Computed values

Calculations on a neutral Li vacancy (next to 3 Ag, 3 Al, 7 Li and 1 Sn) in AgLi5AlSn in R3m (32-atom cell, from the pure elements) with PW91 (remark: doubtful: it includes the strain energy of another functional's geometry) yield a defect formation energy of 1.13 eV.
Calculations on neutral V_Al (site 1 of 3) in indium aluminum oxide InAl3O6 in Cm (30-atom supercell, referenced to the pure elements) with RPBE (remark: doubtful: it includes the strain energy of another functional's geometry) yield a defect formation energy of 10.54 eV.
Calculations on neutral V_S in GeS in R3m (32-atom supercell, S-rich conditions) with RPBE (remark: doubtful: it includes the strain energy of another functional's geometry) yield a defect formation energy of 1.20 eV.
With SevenNet-l3i5 (machine-learned potential), we obtain for neutral V_Mo in C15 HfMo2 (24-atom supercell, Hf-rich conditions) a defect formation energy of 1.67 eV.
Calculations on neutral Al_Cu in 2H delafossite CuAlO2 (32-atom supercell, referenced to the pure elements) with LAK (remark: doubtful: it includes the strain energy of another functional's geometry) yield a defect formation energy of 0.29 eV.
With MS2, we obtain for a neutral S vacancy (next to 1 Sn and 2 Zr) in ZrSnS4 in Imma (24-atom cell, from the pure elements) (remark: doubtful: it includes the strain energy of another functional's geometry) a defect formation energy of 2.27 eV.
Calculations on neutral Al_i in indium aluminum oxide In3AlO6 in R3 (40-atom supercell, referenced to the pure elements) with GGA-PBE yield a defect formation energy of 1.26 eV.
Calculations on neutral V_P in a sheet of Cu2WP2Cl2 (28-atom supercell, referenced to the pure elements) with PET-OMat-S (machine-learned potential) (remark: doubtful: it relaxed to a cell whose proportions differ from the given one's by over 8%) yield a defect formation energy of 1.61 eV.
Calculations on neutral Li_i in GeSi2O6 in C2 (36-atom supercell, referenced to the pure elements) with r²SCAN yield a defect formation energy of 0.32 eV.
Calculations on a neutral Se-on-Mo antisite in WMoS2Se2 in P-6m2 (24-atom cell, from the pure elements) with GGA-PBE (remark: doubtful: it includes the strain energy of another functional's geometry) yield a defect formation energy of 5.61 eV.
Calculations on neutral As_Si in Si3As4 in P-43m (28-atom supercell, Si-rich conditions) with GGA-PBE (remark: doubtful: it includes the strain energy of another functional's geometry) yield a defect formation energy of 0.76 eV.
Calculations on neutral V_S (site 3 of 3) in Hf2Sn2S3Se5 in Pm (24-atom supercell, referenced to the pure elements) with PET-OMat-S+D3(BJ) (machine-learned potential) yield a defect formation energy of 1.87 eV.